Simulation summary

formula, symmetry, system, theory, E_strained − E_unstrained [meV per atom], "σ (uniaxial, tension positive) [GPa]"
Mg2ZnO3, "P-3m1, No. 164", +1.6% uniaxial deformation along [0001], rigid-ion Morse (force field), 2.064, 4.446
monoclinic ZrO2, P21/c, +0.75% uniaxial strain along [010], rigid-ion Morse (force field), 0.633, 2.355